First-principles data

Crystal  Symmetry  System  Theory  Volume per atom [A^3/atom]
Au5Nb  Cmmm  uniaxial strain ∥ [001]: -2.4%  HSE  18